Computed values

PET-OMat-S (machine-learned potential) gives the Ti_Hf[0] defect in orthorhombic HfTiO4 [Pmc21] (24-atom cell, μi = μi(pure element)) an energy of formation of 1.2 eV. PBE predicts that the V_Pt[0] defect in trigonal Pt2Al3 [P-3m1] (45-atom supercell) has a N(E) within ~0.4 eV of EF of 0.216 states/eV per atom. LDA predicts that tetragonal TlGaTe2(100) surface [I4/mcm] (t_film = 8.4 Å) has an ionisation energy of 5.5 eV. PBEsol predicts that a 2D slab of SnPtSe3S has an electron affinity (EA) of 4.7 eV. PBEsol predicts that the (0001) surface of hexagonal LaCl3 [P63/m] (4.3 Å film) has a mean nearest-neighbor separation of 2.774 angstrom, a z_max − z_min of the slab's atomic positions of 3.085 angstrom and a minimum interatomic distance of 2.774 angstrom. PBEsol gives orthorhombic MnFeCo(100) surface [Fmm2] (t_film = 6.8 Å) (remark: doubtful) a N(E) within ~0.2 eV of EF of 1.387 states/eV per atom, a spin polarization ratio near the Fermi energy of -3.26 % and a max. atomic spin moment ms of 3.673 Bohr magnetons. r2SCAN+SOC gives the In_Ge defect in triclinic W2MoGeSi5 [P1] (substitution level 1/4) a N(E) within ~0.4 eV of EF of 0.152 states/eV per atom. vdW-DF-cx predicts that the V_Ge[0] defect in triclinic SnGeSi4 [P-1] (36-atom cell, μi = μi(pure element)) (remark: doubtful: it includes the strain energy of another functional's geometry) has an energy of formation of 2.5 eV. MEAM (force field) gives rhombohedral Nb4C3 [R3m] an atomic volume of 13 Å^3/atom. MACE-MPA-0+D3(BJ) (machine-learned potential) gives the V_Ga[0] defect (site 4 of 4) in monoclinic InGa4Sb5 [Cm] (30-atom cell, μi = μi(pure element)) an energy of formation of 1.1 eV. r2SCAN predicts that the O_i[0] defect in orthorhombic K5RbS6 [Amm2] (36-atom cell, μi = μi(pure element)) (remark: doubtful: it includes the strain energy of another functional's geometry) has an energy of formation of -1.4 eV. PET-OMat-S (machine-learned potential) gives β-Sn(100) surface [I41/amd] (t_film = 11.7 Å) a specific surface energy of 0.4 J m-2. In the lab, Sn (I41/amd) shows a mean surface energy of 0.685 J/m² (at the melting point).